Computed values

1. clean Si(001)-2×1, band of the rock of CH3 bonded to Si (mixed with the wag of SiH2 bonded to C and Ge; the lower in wavenumber of 2 such; one mode per cell) at the reacting site after the step SiH3CH3(g) → SiH2CH3* + H* (at neighbouring atoms of two dimers in one row (bare Si and bare Ge)), 2.4 nm² cell: rev-vdW-DF2 (remark: not checked against measurements; the product may have lower forms) IR intensity per cell with the field normal to the surface 88 km/mol